compound & symmetry & functional & remark & ΔE_mix vs. R-3m Sc4GaN5 and R-3m Sc4AlN5 [meV atom⁻¹] \\
\hline
Sc8AlGaN10 & R-3m & HSEsol & doubtful: it includes the strain energy of another functional's geometry & 0.436 \\